Computed values

Formula	Functional	Remark	Result
gas-phase reaction SiCpF3 → SiF3 + Cp	r2SCAN-D4//PBE0-D3(BJ)	not checked against measurements	bond dissociation enthalpy at 298 K 317.4 kJ/mol
the gas-phase reaction YCl2Br → YCl2 + Br	CCSD(T)//PBE0-D3(BJ)	not checked against measurements	bond dissociation enthalpy at 298 K 450.6 kJ/mol
gas-phase reaction Ta(CF3)Cl4 → Ta(CF3)Cl3 + Cl	PBE0-D3(BJ)	-	bond dissociation enthalpy at 298 K 362.1 kJ/mol; ΔS of reaction at T = 298 K and p = 1 bar 149 J/(mol K)
gas-phase reaction SiCl2(OMe2) → SiCl2 + Me2O	CCSD(T)//PBE0-D3(BJ)	not checked against measurements	bond dissociation enthalpy at 298 K 63.3 kJ/mol